DFT results

Ni3Mn(PO4)4 [Pm]; r2SCAN+U; C44: 62.6 GPa; C55: 59.0 GPa; C66: 49.3 GPa; C15: -0.5 GPa; C25: -1.0 GPa; C35: -6.6 GPa
Pd6ZnIn [P4/mmm]; DFT-r2SCAN; n(In 5p) per atom summed over filled states: 2.0; EF-referenced center of mass of the occupied In 5p partial DOS: -3.63 eV
TlCaIn2Br5 [Cmc21]; r2SCAN+rVV10; minimum calcium–bromine bond distance d_min: 2.85 Å; minimum indium–bromine bond distance d_min: 3.05 Å; minimum thallium–bromine bond distance d_min: 3.16 Å
Nd2Co2Al [Immm]; DFT-r2SCAN; maximum ρλ over the transport axes: 29.3 ×10⁻¹⁶ Ω m²; transport spin polarisation: 35 %